Within DFT-HSE06, AuCuS in Cmcm (lattice parameters set to AgCuS values) is found to have a calculated minimum direct band gap of 1.327 eV.